{"formula": "Sr2Au3Ga4Sb", "sg": "C222", "case": "Al substituting for Ga (site 2 of 3), 1 in 12", "xc": "r2SCAN meta-GGA", "density of states within about 0.4 eV of the Fermi level [states/eV per atom]": 0.355}
{"formula": "HfCuAl5", "sg": "P4/mmm", "case": "neutral Cu-on-Hf antisite, 28-atom cell, from the pure elements", "xc": "r2SCAN meta-GGA", "formation energy [eV]": 1.46}